{"formula": "wurtzite AlN with Ca on 25% of the cation sites and Ge on 25% of the cation sites", "case": "stress-free, one quasi-random Al24Ca12Ge12N48 cell", "xc": "r2SCAN+rVV10", "average Bader charge of Al [e]": 2.49, "average Bader charge of Ca [e]": 1.44, "average Bader charge of Ge [e]": 2.00, "average Bader charge of N [e]": -2.11}